Calculated properties

DFT (PBEsol) run on orthorhombic Cu₂MnSiSe₄ in Pmn2₁, no. 31, Bi on the Si site, 1 in every 4 substituted finished: ΔE_sub = 1.19 eV
PBEsol+DMFT run on orthorhombic CrAsSe in Pca2₁, no. 29, neutral Se vacancy defect, 24-atom supercell finished: largest long-lived d-shell local moment in the paramagnetic state = 3.510 μB, largest instantaneous d-shell moment m_inst = 3.702 μB
r2SCAN+rVV10+SOC run on Sr2Ag4SnGe3 in C222, Li substituting for Ag (site 1 of 3), 1 in 12 finished: electronic density of states near the Fermi level (within about 0.4 eV) = 0.404 states/eV per atom
DFT (PBEsol) run on V3RuTe6 in R-3 (remark: not the ground state) finished: elastic stiffness coefficient c44 = 42.64 GPa, highest zone-center phonon frequency of the computed cell = 222.2 cm-1, maximum local spin moment = 1.750 μB
r2SCAN meta-GGA run on (100) orthorhombic barium manganese nitride BaMnN₃ surface in Cmcm, no. 63, t_film = 8.3 Å finished: workfunction = 3.67 eV
TM run on (110) Heusler MgNi₂Sb surface, t_film = 10.8 Å (remark: doubtful: it includes the strain energy of another functional's geometry) finished: surface formation energy = 1.18 J/m2
r2SCAN+rVV10 run on Co4PtNi4 in I4/mmm finished: electronic density of states near the Fermi level (within about 0.2 eV) = 0.838 states/eV per atom, spin polarization ratio near the Fermi energy = -66.11 %, maximum local spin moment = 2.017 μB
DFT-LDA run on perovskite RbCaH₃, Ag on the Ca site, 1 in every 8 substituted finished: total magnetic moment per cell = 1 μB, maximum local spin moment = 0.224 μB
DFT (PBEsol) run on (101) tetragonal iron indium sulfide FeIn₂S₄ surface in I4̄2m, no. 121, t_film = 4.9 Å finished: workfunction = 5.07 eV
HSE06 hybrid DFT run on monoclinic Co-Rh-Pt-Al compound Co₃RhPt₂Al₈ in Cm, no. 8 finished: enthalpy of formation = -0.70 eV atom⁻¹
HSE06 hybrid DFT run on monoclinic Ge₃Sb₂SeTe₅ in Cm, no. 8 (remark: doubtful) finished: electronic density of states near the Fermi level (within about 0.4 eV) = 0.202 states/eV per atom
r2SCAN+SOC run on tetragonal Ir-Au-Sn compound IrAuSn₄ in P4/mmm, no. 123 (remark: doubtful: it includes the strain energy of another functional's geometry) finished: enthalpy of formation = -0.17 eV atom⁻¹
DFT (PBEsol) run on L12 TaRh3 in Pm-3m, Li substituting for Rh, 1 in 24 finished: ΔE_sub = 1.33 eV
r2SCAN50 run on monoclinic strontium copper zirconium selenide Sr₂Cu₂ZrSe₅ in C2/m, no. 12 finished: calculated widest band gap in the vicinity of the Fermi level = 2.907 eV, calculated HOMO-LUMO energy gap ΔE_HL = 2.907 eV
r2SCAN+rVV10 run on (100) tetragonal Sr₂CuCrO₃S surface in P4/nmm, no. 129, t_film = 3.9 Å (remark: doubtful: it includes the strain energy of another functional's geometry) finished: surface formation energy = 1.12 J/m2
PBEsol+U run on (110) monoclinic silver copper fluoride Ag₂Cu₃F₈ surface in C2/m, no. 12, t_film = 5.1 Å (remark: doubtful) finished: workfunction = 6.03 eV